PBEsol predicts that a Nb substitutional on Ta (Nb_Ta) in Ta4Ba3O12 (space group No. 229) (1 out of 8) has an energy of substitution of 0.34 eV.
r2SCAN gives neutral Al on the Ca site (Al_Ca) (18-fold site) in Al3Ca2Si4 (space group No. 4) (periodic cell with 36 atoms) a mean outward displacement of first-shell atoms from the defect site of -0.050 Å and a maximum host-atom displacement of 0.481 Å.
r2SCAN predicts that Nb substituting for W in TaWGeSi3 (space group P4mm) (1 in 4) has a density of electronic states g(E) within roughly 0.4 eV on either side of the Fermi level of 0.236 states/eV per atom.
vdW-DF-cx gives AlGaIrCa (space group No. 12) (remark: doubtful: it includes the strain energy of another functional's geometry) a formation energy of -0.63 eV/atom.
PBEsol gives a BiCaO2Cl(010) slab (space group No. 11) (4.1 Å slab) a specific surface energy of 0.50 J m-2.
HSE06 predicts that a neutral interstitial O atom (O_i) in Ga5In2PAs6 (space group No. 160) (42-atom simulation cell, with respect to the elemental phases) has an energy of formation of -0.92 eV.
MACE-MPA-0 (machine-learned potential) gives La4BiAsSe2 (space group P2/m) a B0 of 59 GPa.
r2SCAN predicts that V4CuTe8 (space group F-43m) has a magnetic moment per atom of 0.53 Bohr magnetons per atom.
PBEsol gives a neutral P-site vacancy (V_P) (site 3 of 4) in Ga6InP7 (space group No. 1) (28-atom simulation cell, with respect to the elemental phases) an energy of formation of 3.50 eV.
r2SCAN predicts that a neutral Ta vacancy (4-fold site) in KTaO3 (space group C2/c) (40-atom cell) has a largest atomic spin magnetic moment of 0.651 Bohr magnetons.
HSE06 predicts that a thin film exposing the (0001) face of RhIr3 (approximately 11 Å thick, with Zn on the outermost Ir sites) has a WF of 4.63 eV.
SCAN+rVV10 gives the (110) surface of W8Ru (space group I4/mmm) (13.3 Å film) a calculated electronic band gap of 0.00 eV.
r2SCAN gives an ordered Cd0.8Hg0.2Se(100) slab (space group No. 119) (4.3 Å slab) a conduction band minimum below the vacuum level of 3.91 eV.
HSE12 predicts that VTiSi4 (space group No. 12) has a density of electronic states g(E) within roughly 0.4 eV on either side of the Fermi level of 0.266 states/eV per atom.
PBEsol+DMFT gives HMnCl3 (space group No. 2) (remark: not the ground state) a maximum PM-phase persistent d-shell moment of 4.869 Bohr magnetons and a highest instantaneous on-site magnetic moment of the d electrons of 4.881 Bohr magnetons.
PBEsol gives an Y substitutional on Ba (Y_Ba) in BaTeSe2 (space group No. 99) (1 out of 8) (remark: doubtful: the average over energy may be far from the value at the Fermi level itself, and can even change the other way) a density of electronic states g(E) within roughly 0.4 eV on either side of the Fermi level of 0.231 states/eV per atom.